Relaxed structures from a DFT study of the reaction CoCp(CO)2* → Co(CO)2* + (Cp)* on Si-terminated CoSi2(111) precovered with 2.0 (Cp) per nm²

They can include metastable forms and reference structures, such as a clean host or a free molecule. Learned potentials proposed many of the starting structures, and made any amorphous part.

A slab (C15Co48H15Si96), relaxed in rev-vdW-DF2 with the first 72 atoms held:
174
Lattice="13.1029 0 0 -6.5515 11.3475 0 0 0 30" pbc="T T F"
Si 4.368 0 6
Si 10.919 0 6
Si 1.092 1.891 6
Si 7.643 1.891 6
Si -2.184 3.783 6
Si 4.368 3.783 6
Si 1.092 5.674 6
Si 7.643 5.674 6
Si -2.184 7.565 6
Si 4.368 7.565 6
Si -5.46 9.456 6
Si 1.092 9.456 6
Co 2.184 0 6.772
Co 8.735 0 6.772
Co -1.092 1.891 6.772
Co 5.46 1.891 6.772
Co 2.184 3.783 6.772
Co 8.735 3.783 6.772
Co -1.092 5.674 6.772
Co 5.459 5.674 6.772
Co -4.368 7.565 6.772
Co 2.184 7.565 6.772
Co -1.092 9.456 6.772
Co 5.459 9.456 6.772
Si 0 0 7.544
Si 6.551 0 7.544
Si 3.276 1.891 7.544
Si 9.827 1.891 7.544
Si 0 3.783 7.544
Si 6.551 3.783 7.544
Si -3.276 5.674 7.544
Si 3.276 5.674 7.544
Si 0 7.565 7.544
Si 6.551 7.565 7.544
Si -3.276 9.456 7.544
Si 3.276 9.456 7.544
Si 2.184 0 9.088
Si 8.735 0 9.088
Si -1.092 1.891 9.088
Si 5.46 1.891 9.088
Si 2.184 3.783 9.088
Si 8.735 3.783 9.088
Si -1.092 5.674 9.088
Si 5.459 5.674 9.088
Si -4.368 7.565 9.088
Si 2.184 7.565 9.088
Si -1.092 9.456 9.088
Si 5.459 9.456 9.088
Co 0 0 9.861
Co 6.551 0 9.861
Co 3.276 1.891 9.861
Co 9.827 1.891 9.861
Co 0 3.783 9.861
Co 6.551 3.783 9.861
Co -3.276 5.674 9.861
Co 3.276 5.674 9.861
Co 0 7.565 9.861
Co 6.551 7.565 9.861
Co -3.276 9.456 9.861
Co 3.276 9.456 9.861
Si 4.368 0 10.633
Si 10.919 0 10.633
Si 1.092 1.891 10.633
Si 7.643 1.891 10.633
Si -2.184 3.783 10.633
Si 4.368 3.783 10.633
Si 1.092 5.674 10.633
Si 7.643 5.674 10.633
Si -2.184 7.565 10.633
Si 4.368 7.565 10.633
Si -5.46 9.456 10.633
Si 1.092 9.456 10.633
Si 0.008 0.002 12.17
Si 6.543 0.001 12.182
Si 3.272 1.894 12.172
Si 9.832 1.897 12.182
Si 0.001 3.774 12.187
Si 6.545 3.793 12.181
Si -3.275 5.676 12.173
Si 3.267 5.679 12.185
Si -0.008 7.561 12.168
Si 6.554 7.576 12.186
Si -3.268 9.451 12.187
Si 3.276 9.453 12.17
Co 4.362 0.007 12.948
Co 10.926 -0.001 12.948
Co 7.638 1.903 12.922
Co -2.185 3.787 12.949
Co 4.366 3.792 12.946
Co 1.081 5.676 12.941
Co 7.639 5.68 12.947
Co -5.454 9.466 12.946
Co 1.087 9.452 12.944
Co 1.095 1.886 12.972
Co -2.182 7.56 12.971
Co 4.369 7.565 12.954
Si 8.732 0.005 13.643
Si -1.092 1.892 13.683
Si 5.457 1.897 13.695
Si 2.182 3.788 13.679
Si 8.736 3.788 13.697
Si -1.09 5.667 13.722
Si 5.458 5.681 13.712
Si -4.369 7.569 13.684
Si 2.179 7.567 13.68
Si -1.092 9.458 13.681
Si 5.462 9.46 13.683
Si -4.361 11.344 13.725
Si 7.632 1.922 15.229
Si 4.373 0.025 15.268
Si 1.15 1.812 15.296
Si 4.388 3.802 15.259
Si 10.904 3.796 15.267
Si 1.081 5.697 15.258
Si 7.627 5.672 15.259
Si -2.135 7.48 15.295
Si 4.367 7.587 15.284
Si -5.458 9.482 15.262
Si 1.115 9.475 15.275
Si 4.349 11.34 15.279
Co 8.717 0.041 15.899
Co -1.085 1.889 15.961
Co 5.463 1.906 15.994
Co 2.195 3.791 15.955
Co 8.729 3.791 15.998
Co 5.459 5.687 16.026
Co 2.187 7.579 15.959
Co 8.734 7.563 15.963
Co -1.084 9.454 15.959
Co 5.463 9.469 15.963
Co -1.063 5.602 16.115
Co -4.31 11.292 16.122
Si 6.564 0.002 16.628
Si 9.83 1.888 16.628
Si 0.049 3.718 16.562
Si 3.262 5.684 16.636
Si 6.563 7.589 16.639
Si -3.231 9.387 16.567
Si 13.067 0.006 16.735
Si 3.306 1.953 16.749
Si 6.556 3.786 16.69
Si 0.026 7.603 16.733
Si 9.771 5.682 16.75
Si 3.253 9.514 16.767
C -1.075 5.547 18.211
C -4.25 11.284 18.217
C 0.81 0.028 18.544
C -0.408 6.883 18.544
C 2.913 1.294 18.574
C -2.556 5.696 18.57
H -0.602 4.697 18.731
H -3.753 10.449 18.738
C 3.224 9.599 18.766
H 3.783 8.685 19.025
H 3.865 1.264 19.123
H 10.099 4.854 19.119
H 0.547 6.794 19.086
H 1.093 8.876 19.086
H 6.956 10.507 19.086
H 4.845 11.169 19.06
C 0.649 1.348 19.197
C 1.81 2.046 19.211
C -2.655 7.025 19.212
C -1.469 7.679 19.202
C 1.813 9.679 19.203
C 3.804 10.893 19.19
H -0.309 1.721 19.564
H 1.929 3.062 19.591
H -3.594 7.431 19.593
H -1.311 8.694 19.573
C 9.364 0.326 19.719
C 1.577 10.92 19.726
H 9.476 1.348 20.079
H 0.62 11.289 20.093
